DFT results

triclinic As3 Ga4 In2 P3 [P1], Sn atom occupying an In lattice site (next to 2 As and 2 P), 1 in 4
functional: DFT (LDA)
remark: doubtful: it includes the strain energy of another functional's geometry
substitution energy: 0.87 eV

rhombohedral Al5 As2 In2 P5 [R3m], neutral vacant As site (site 2 of 2), 42-atom cell
functional: DFT-PBEsol
remark: doubtful: it relaxed to a cell whose proportions differ from the given one's by over 8%
net spin moment of the cell: 0.752 μB
largest spin moment on one atom: 0.059 μB

hexagonal Pt2 Sn3 [P63/mmc], W atom occupying a Sn lattice site (10-fold site), 5.56% W
functional: DFT-HSE06
density of states within about 0.4 eV of the Fermi level: 0.294 states/eV per atom

tetragonal C2 N3 Zr5 [I4/mmm], neutral vacant N site (site 2 of 2), 50-atom cell
functional: DFT-r2SCAN
mean outward shift of the defect site's first shell of neighbours: 0.079 Å
largest shift of a host atom: 0.098 Å